Simulation summary

We ran PBEsol on r2SCAN geometries on dissolved Al in Ta2N (P-31m) (rich limits set by the pure elements or spontaneous vacancies, ignoring other compounds) (remark: the same calculation in r2SCAN missed its lab check) and found that its activation energy for Ta-vacancy-mediated diffusion at equilibrium under Ta-rich conditions, referenced to the most stable site is 6.23 eV and its activation energy for Ta-vacancy-mediated diffusion at equilibrium under N-rich conditions, referenced to the most stable site is 4.64 eV.